Simulation summary

Within HSE06 hybrid DFT, orthorhombic ScAlGe (Cmcm) is found to have a density of states within about 0.2 eV of the Fermi level of 0.231 states/eV per atom.
Within DFT (PBEsol), a (101)-oriented surface of tetragonal Y5AuCu4 (P4/mmm) (10.2-Å-thick slab) is found to have a density of states within about 0.2 eV of the Fermi level of 0.691 states/eV per atom.
The (10-10) surface of Sr2MgNiIn6 (P-3m1) (12.0 Å film) was studied in DFT (PBEsol) (remark: doubtful), where its density of states within about 0.2 eV of the Fermi level equals 0.553 states/eV per atom.
Within DFT (PBEsol), the (110) surface of ZrTiPd (P4/mmm) (9.0 Å film) is found to have a density of states within about 0.2 eV of the Fermi level of 1.204 states/eV per atom.
Within DFT-LDA, Ta4Al2CN (P-3m1) is found to have a density of states within about 0.2 eV of the Fermi level of 0.267 states/eV per atom.
Within r2SCAN meta-GGA, a (11-20)-oriented surface of hexagonal Ti2SnN (P63/mmc) (6.3-Å-thick slab) is found to have a density of states within about 0.2 eV of the Fermi level of 0.468 states/eV per atom.
tetragonal FeCuO (P4/nmm) was studied in r2SCAN meta-GGA (remark: not the ground state), where its density of states within about 0.2 eV of the Fermi level equals 0.613 states/eV per atom, its spin polarisation near the Fermi level equals -56.40 % and its largest spin moment on one atom equals 3.563 μB.
hexagonal Zr3CuAl3Si2 (P-62m) was studied in optB88-vdW, where its density of states within about 0.2 eV of the Fermi level equals 0.372 states/eV per atom.
A (11-20)-oriented surface of hexagonal Hf4SbAs2P (P-6m2) (5.6-Å-thick slab) was studied in r2SCAN meta-GGA, where its density of states within about 0.2 eV of the Fermi level equals 0.375 states/eV per atom.
Within DFT (PBEsol), the (110) surface of Nb3W4Mo (P4mm) (6.7 Å film) is found to have a density of states within about 0.2 eV of the Fermi level of 1.042 states/eV per atom.
A (100)-oriented surface of monoclinic Ir3Zn7 (C2/m) (13.3-Å-thick slab) was studied in BEEF-vdW, where its density of states within about 0.2 eV of the Fermi level equals 0.330 states/eV per atom.
Within HSE06 hybrid DFT, a (001)-oriented surface of orthorhombic Sc2SbSe (Pnma) (20.2-Å-thick slab) is found to have a density of states within about 0.2 eV of the Fermi level of 0.597 states/eV per atom.
The (11-20) surface of Sc4PtNi3 (R-3m) (8.9 Å film) was studied in r2SCAN meta-GGA (remark: doubtful), where its density of states within about 0.2 eV of the Fermi level equals 0.530 states/eV per atom.
Within r2SCAN meta-GGA, the (100) surface of Hf2RuAu6 (C2/m) (12.0 Å film) is found to have a density of states within about 0.2 eV of the Fermi level of 0.439 states/eV per atom.
Within r2SCAN meta-GGA, a (100)-oriented surface of orthorhombic Hf2MoZn2 (Cmmm) (5.4-Å-thick slab) is found to have a density of states within about 0.2 eV of the Fermi level of 0.915 states/eV per atom.
Within r2SCAN meta-GGA, a (10-10)-oriented surface of hexagonal Zr3Co2PtAl3 (P-62m) (18.0-Å-thick slab) is found to have a density of states within about 0.2 eV of the Fermi level of 0.660 states/eV per atom.
A (110)-oriented surface of tetragonal TiNbCN (I41md) (9.2-Å-thick slab) was studied in BEEF-vdW, where its density of states within about 0.2 eV of the Fermi level equals 0.326 states/eV per atom.
The (010) surface of Fe2Hf3Si4 (C2/m) (3.9 Å film) was studied in HSEsol, where its density of states within about 0.2 eV of the Fermi level equals 0.208 states/eV per atom, its spin polarisation near the Fermi level equals 18.60 % and its largest spin moment on one atom equals 2.767 μB.
A (111)-oriented surface of cubic WMo (Fd-3m) (10.9-Å-thick slab) was studied in DFT (PBEsol), where its density of states within about 0.2 eV of the Fermi level equals 0.463 states/eV per atom.
A (110)-oriented surface of tetragonal W3GeSi5 (I4mm) (6.8-Å-thick slab) was studied in HSE06 hybrid DFT, where its density of states within about 0.2 eV of the Fermi level equals 0.495 states/eV per atom.
orthorhombic MnCoAlB2 (Amm2) was studied in HSEsol, where its density of states within about 0.2 eV of the Fermi level equals 0.274 states/eV per atom.
A (10-10)-oriented surface of hexagonal WRh3 (P63/mmc) (9.4-Å-thick slab) was studied in r2SCAN+SOC, where its density of states within about 0.2 eV of the Fermi level equals 0.939 states/eV per atom.
A (100)-oriented surface of tetragonal V2Pd (P4/nmm) (4.4-Å-thick slab) was studied in HSE06 hybrid DFT, where its density of states within about 0.2 eV of the Fermi level equals 0.455 states/eV per atom.
orthorhombic Pd5Sn (Cmmm) was studied in HSE06 hybrid DFT, where its density of states within about 0.2 eV of the Fermi level equals 0.317 states/eV per atom.
Within r2SCAN meta-GGA, a (110)-oriented surface of cubic ZrNiBi (F-43m) (6.6-Å-thick slab) is found to have a density of states within about 0.2 eV of the Fermi level of 0.672 states/eV per atom.
Within v2-sregTM, monoclinic Ti4MoBi (C2/m) is found to have a density of states within about 0.2 eV of the Fermi level of 0.653 states/eV per atom.
Within r2SCAN meta-GGA, a (001) film of Ni2AuCu8 (about 11 Å thick (on the ordered crystal's own axes), with Li for the outermost Cu) is found to have a density of states within about 0.2 eV of the Fermi level of 0.446 states/eV per atom.
A (100)-oriented surface of orthorhombic Nb2TiVO8 (Cmmm) (9.9-Å-thick slab) was studied in DFT (PBEsol) (remark: doubtful: the cell isn't fully relaxed), where its density of states within about 0.2 eV of the Fermi level equals 0.387 states/eV per atom, its spin polarisation near the Fermi level equals 25.13 % and its largest spin moment on one atom equals 1.661 μB.
Within HSE06 hybrid DFT, a (110)-oriented surface of tetragonal HfTiTaPd (P4mm) (9.1-Å-thick slab) is found to have a density of states within about 0.2 eV of the Fermi level of 0.731 states/eV per atom.
A (110)-oriented surface of tetragonal Ag2Cu7 (I4/mmm) (7.7-Å-thick slab) was studied in HSE06 hybrid DFT, where its density of states within about 0.2 eV of the Fermi level equals 0.221 states/eV per atom.
A (110)-oriented surface of fluorite-type PtSn2 (11.4-Å-thick slab) was studied in WC, where its density of states within about 0.2 eV of the Fermi level equals 0.445 states/eV per atom.
Within DFT-LDA, a (10-10)-oriented surface of trigonal CaLa2Te3 (P-3m1) (7.8-Å-thick slab) is found to have a density of states within about 0.2 eV of the Fermi level of 1.012 states/eV per atom.